Computed values

formula  space group  theory  r2SCAN+SOC band gap [eV]
CuKrI  P4/nmm, No. 129  r2SCAN with spin-orbit coupling  2.47
Pb2(BF4)F3  Cm  r2SCAN with spin-orbit coupling  5.33